Calculated properties

According to PET-MAD-S 1.6 (machine-learned potential), Mg2Zn3S5 (R3m, #160) has a volume of 20.8 Å³ per atom. According to optB86b-vdW, PdGeS4 (C2/m, #12) has a volume of 19.1 Å³ per atom. At the PBEsol level, MnPt5Fe2 (I4/mmm, #139) (remark: not the ground state) shows a volume of 14.1 Å³ per atom. According to SevenNet-0 (machine-learned potential), V2WRu (Fm-3m) (at 3 GPa) has a volume of 14.0 Å³ per atom. At the PET-OMat-S (machine-learned potential) level, MoAlB4 (P6/mmm, #191) ([1-100] axis strained uniaxially by -1.6%) shows a volume of 8.5 Å³ per atom. At the LDA level, Ag2Hg2P2Se5S3 (P1, #1) shows a volume of 22.3 Å³ per atom. According to r2SCAN, MgHgO2 (R-3m) (+2% uniaxial strain along [1-100]) has a volume of 13.5 Å³ per atom. At the MACE-MPA-0 (machine-learned potential) level, ZrCoNiZn (F-43m, #216) shows a volume of 14.1 Å³ per atom.